Computed values

crystal, space group, case, theory, remark, core-level O 1s binding-energy shift (relative to the same site in the perfect crystal) [eV], core-level O 1s binding-energy shift (relative to the mean over O's sites in the perfect crystal) [eV]
IGZO, "P2/m, #10", "hydrogen at an interstitial site adjacent to nitrogen replacing oxygen, Ga and Zn ordered in rows, charge 0, on the O site with 2 Ga at 1.90 Å and 2 Zn at 1.99 to 2.34 Å, atom: O with 1 Ga at 1.99 Å and 3 In at 2.19 to 2.28 Å, 2.2 Å from the defect", HSE06 ΔSCF on r2SCAN geometries, such values missed their lab check, -0.21, -0.30